Simulation summary

1. AgNiSb<sub>2</sub> (space group P-3m1): r2SCAN+rVV10 V/N 20.2 Å³ per atom